First-principles data

Q: What does PBEsol give for tetragonal Sc$_4$Ru$_3$In (P4/mmm)?
A: The formation energy is -0.52 eV per atom.

Task: estimate the rSCAN result for orthorhombic YSc$_2$AlN$_4$ (Cmmm).
Answer: formation energy -1.85 eV per atom

Q: What does LDA give for trigonal Cu$_2$Al$_3$ (P-3m1)?
A: The formation energy is -0.16 eV per atom.

Q: What does HSE06 give for PtAu2 (Cmcm) (remark: doubtful: it includes the strain energy of another functional's geometry)?
A: The formation energy is 0.04 eV per atom.

Task: estimate the PET-MAD-S 1.6 (machine-learned potential) result for tetragonal Zn$_2$PBr (I-42d).
Answer: formation energy -0.63 eV per atom

Q: What does PET-OMat-S (machine-learned potential) give for tetragonal TiNbAl$_2$ (P4/mmm)?
A: The formation energy is -0.38 eV per atom.

Task: estimate the HSE06 result for Ca3HfZr2Bi6 (C2/m).
Answer: formation energy -0.67 eV per atom

Task: estimate the LDA result for Cs2HgF5 (P4/mmm).
Answer: formation energy -2.35 eV per atom

Task: estimate the r²SCAN result for hexagonal LaZnGe (P6/mmm).
Answer: formation energy -0.56 eV per atom

Q: What does SCAN give for cubic HfTaF$_6$ (Fm-3m) (remark: doubtful: it includes the strain energy of another functional's geometry)?
A: The formation energy is -2.99 eV per atom.

Q: What does r²SCAN give for orthorhombic WAu (Cmme)?
A: The formation energy is 0.26 eV per atom.

Task: estimate the MACE-MPA-0 (machine-learned potential) result for rhombohedral MgCdSe$_2$ (R3m).
Answer: formation energy -0.94 eV per atom

Q: What does HSE06 give for BaCaPd4Zn4 (Cmmm)?
A: The formation energy is -0.60 eV per atom.

Q: What does PET-MAD-S 1.6 (machine-learned potential) give for tetragonal CsRbLi$_2$S$_2$ (P4mm)?
A: The formation energy is -1.41 eV per atom.

Q: What does HSE06 give for Na2TlPS4 (I-42m) (remark: doubtful: it includes the strain energy of another functional's geometry)?
A: The formation energy is -0.80 eV per atom.

Q: What does MACE-MPA-0 (machine-learned potential) give for cubic Rb$_2$SrCdCl$_6$ (Fm-3m)?
A: The formation energy is -1.96 eV per atom.